Task: estimate the PBE+D3(BJ) result for Cu2WS2Se2 (Fmm2, orthorhombic).
Answer: calculated minimum direct band gap 1.352 eV